TiMnO<sub>4</sub> (I-4m2, #119), substitutional vanadium on the Mn site, substituted fraction x = 1/5 by DFT (r2SCAN) → ΔE<sub>sub</sub> -2.33 eV
MnAt<sub>2</sub> (C2/m, #12), neutral antisite Mn on the At sublattice, manganese-rich, 36 atoms/cell by rVV10 → ΔE<sub>f</sub> 3.53 eV
ordered Mg<sub>0.5</sub>Zn<sub>0.5</sub>S<sub>0.75</sub>Se<sub>0.25</sub> (R3m, #160), substitutional Ga on the Zn site (next to 4 S), substituted fraction x = 1/8 by hybrid DFT (HSE06) (remark: doubtful) → theoretical largest gap near E<sub>F</sub> 1.921 eV, net spin magnetization integrated over the cell 0.500 μB, max. atomic spin moment m<sub>s</sub> 0.162 μB
ordered W<sub>2</sub>MoZr<sub>0.5</sub>Ti<sub>0.5</sub>S<sub>8</sub> (Amm2, #38) by PET-OMAD-S (machine-learned potential) (remark: doubtful: it includes the strain energy of another functional's geometry) → formation energy per atom -0.99 eV per atom
LiUO3 (R3c), (11-20) surface, 5.4 Å film by DFT (r2SCAN) → conduction band minimum below the vacuum level 3.08 eV
Sr<sub>2</sub>NiO<sub>3</sub>Cl (P4/nmm, #129) by DFT (LDA) (remark: doubtful: it includes the strain energy of another functional's geometry) → formation energy per atom -2.47 eV per atom
ZrTi3Fe4 (P4/mmm), neutral Fe vacancy, 32-atom cell by r2SCAN+rVV10 → density of states within about 0.4 eV of the Fermi energy 0.338 states/eV per atom
ordered Mg<sub>0.25</sub>Cd<sub>0.5</sub>Zn<sub>0.25</sub>S (R3m, #160), (11-20) slab, 4.0 Å thick film by DFT (r2SCAN) → ionization potential 6.29 eV